Simulation summary

| Crystal | Symmetry | experiment | Functional | Theoretical band gap E_g [eV] |
|---|---|---|---|---|
| silicon carbide (SiC) | No. 62 | SiC (phase not stated): band gap = 2.3 eV (298 K, one of two polymorphs) | GW (G0W0 from r²SCAN) | 3.66 |
| Be2AlVO6 (beryllium aluminum vanadium oxide) | No. 5 | - | GW (G0W0 from r²SCAN) | 3.39 |